crystal	symmetry	system	method	calculated gap at face [eV]
Cd₂CaP₂	P3̄m1, trigonal	(0001) face, outermost layer Cd, subsurface P	r²SCAN	1.34
C7H14AgF3O3S4Si	P21	(10-1) surface, ending in F over 2 H (out of H4F), half a plane of H2C4O2, O, H2F (out of H4F), SF, S, C and 2 H	r²SCAN+rVV10	3.66
skutterudite IrAs₃	-	(1 0 0) face, outermost layer half a plane of As, subsurface As and Ir	r²SCAN	0.00
CaGe₂O₅	Pbam, orthorhombic	(2 0 1) face, outermost layer O, subsurface CaGe₂O₂	r²SCAN	3.16
ZnN₆	C2, monoclinic	(1 0 0) face, outermost layer N, subsurface N, N and Zn	r²SCAN	2.64
ordered Ba₀.₅Ca₀.₅O	Pnma, orthorhombic	(1 0 1) face, outermost layer Ba, subsurface O and Ba	r²SCAN	0.93
SnBa₂Te₂S₂	P2₁/m, monoclinic	(1 0 1̄) face, outermost layer Ba, subsurface Te	r²SCAN+rVV10	0.98
CsBrF6	R-3	(11-20) surface, ending in F over F and F	r²SCAN	4.33
MgSrSi	Pnma, orthorhombic	(1 0 0) face, outermost layer Sr, subsurface Mg	r²SCAN	0.24
BaTe₂	I4/mcm, tetragonal	(1 0 1) face, outermost layer Te, subsurface Ba	r²SCAN+rVV10	0.73
C₄H₁₄F₂N₂O₁₀P₂U₂	P1̄, triclinic	(1 0 0) face, outermost layer O, subsurface half a plane of F and H	r²SCAN+rVV10	2.63
Mn₃Ba₄O₁₀	Cmce, orthorhombic	(0 0 1) face, outermost layer half a plane of O, subsurface BaMnO₂, Ba, 2 O, Mn, 2 O, Ba, BaMnO₂, 2 O and Mn	r²SCAN+U	1.59
C₄H₆MnO₆	P2₁2₁2₁, orthorhombic	(0 1 0) face, outermost layer H, subsurface HO, O, H (out of C₂H), half a plane of H, 2 C (out of C₂H) and O	r²SCAN+U+rVV10	3.57
AgYSe₂	P2₁2₁2₁, orthorhombic	(0 0 1) face, outermost layer Se, subsurface YAg, Se and Se	r²SCAN	1.57
Gd2NCl3	Pbcn	(110) surface, ending in half a plane of Cl over Cl, pattern: 1 of 2 that end so	r²SCAN	3.63
NiAl2O4	P4122	(001) surface, ending in half a plane of Al over NiAlO4	r²SCAN+U	2.92